Calculated properties

1. C1 Hf1 N1 Nb1 (P3m1), molybdenum substitutional on hafnium (next to 6 N), 12.5% Mo doping: r2SCAN meta-GGA lattice constant a 3.103 Å, cell length c 10.88 Å, ⟨dNN⟩ (dopant site, 6-fold coordination) 2.234 Å, relative change in volume per atom -0.960 %
2. C2 Cr1 Mo3 N2 (P3m1), neutral carbon-site vacancy (next to 6 Mo), calculated in a cell of 32 atoms: DFT (PBEsol) near-Fermi-level density of states (DOS, window half-width ≈ 0.4 eV) 0.442 states/eV per atom
3. FeAlF6 (P-31c): HLE16 maximum site-projected spin moment 4.213 μ_B
4. Pt2 S1 Se7 Zr2 (P3m1), bismuth substitutional on selenium (site 3 of 7), 1/21 substitution: HSE06+D3(BJ) near-Fermi-level density of states (DOS, window half-width ≈ 0.4 eV) 0.172 states/eV per atom
5. iridium palladium germanide IrPdGe (P4/nmm), (100) facet, slab thickness = 3.8 Å: r2SCAN meta-GGA E_surf 1.58 J/m²
6. ordered Zr0.8Ti0.2N (I4/m), (110) facet, slab thickness = 20.1 Å: DFT (PBEsol) work function 2.42 eV
7. intermetallic WAl4 (Cm): r2SCAN meta-GGA lattice constant a 5.238 Å, b lattice parameter 17.68 Å, cell length c 5.197 Å
8. MgAgAs-type TiPtGe, lutetium substitutional on platinum, 1/8 substitution: r2SCAN meta-GGA lattice constant a 5.957 Å, ⟨dNN⟩ (dopant site, 8-fold coordination) 2.916 Å, relative change in volume per atom 0.499 %
9. monoclinic BaBiO3 (C2/m): DFT (PBEsol) lattice constant a 10.59 Å, b lattice parameter 6.124 Å, cell length c 6.185 Å [experiment: a = 4.354 Å (perovskite, pseudo-cubic cell parameter of monoclinic crystal, powder x-ray diffraction, on the paper's own axes)]
10. Ti5In2Sn (I4/mmm), (100) surface, 10.3 Å film: HISS calculated VBM–CBM gap 0.00 eV
11. lithium barium ruthenium oxide LiBa3Ru2O9 (P-3m1): HSE06 hybrid DFT near-Fermi-level density of states (DOS, window half-width ≈ 0.4 eV) 0.452 states/eV per atom
12. ordered LaSe0.8S0.2 (I4/mmm), (100) facet, slab thickness = 6.3 Å: HSE06 hybrid DFT work function 2.28 eV